r2SCAN run on β-beryllium iodide finished: cohesive energy (E_c) = 2.77 eV per atom; vs expt.: BeI2 (phase not stated): cohesive energy 179.9 kcal/mol
r2SCAN+rVV10 run on L12 Rh3Nb finished: cohesive energy (E_c) = 6.64 eV per atom
r2SCAN run on PbF2 (Fm-3m) finished: cohesive energy (E_c) = 4.08 eV per atom; vs expt.: PbF2 (phase not stated): cohesive energy 244.2 kcal/mol, or 3.53 eV per atom
r2SCAN+rVV10 run on ferberite (FeWO4) (P2/c) finished: cohesive energy (E_c) = 6.20 eV per atom
r2SCAN+rVV10 run on YCd4O10B3 (Cm, No. 8) finished: cohesive energy (E_c) = 5.46 eV per atom
RPA run on L21 SnNiCu2, using the r²SCAN-relaxed structure finished: cohesive energy (E_c) = 3.54 eV per atom
r2SCAN+rVV10 run on Cs2HgCl4 (cesium tetrachloromercurate) (Pnma, No. 62) finished: cohesive energy (E_c) = 2.81 eV per atom
r2SCAN run on half-Heusler SnPtTi finished: cohesive energy (E_c) = 5.48 eV per atom